Simulation summary

| Crystal | Space group | System | Theory | Result |
|---|---|---|---|---|
| Mg2STe | P3m1 | - | GGA-PBEsol | shear modulus (Hill average) 13.76 GPa; Young's modulus (Hill average) 37.36 GPa; elastic constant C11 64.95 GPa; elastic constant C12 36.16 GPa; elastic constant C13 31.77 GPa |
| MoWN2 | P3m1 | +0.5% biaxial strain in the (10-10) plane | GGA-PBE | density of states within about 0.4 eV of the Fermi level 0.468 states/eV per atom; energy relative to the unstrained cell 1.177 meV/atom; mean in-plane stress, positive in tension 3.719 GPa |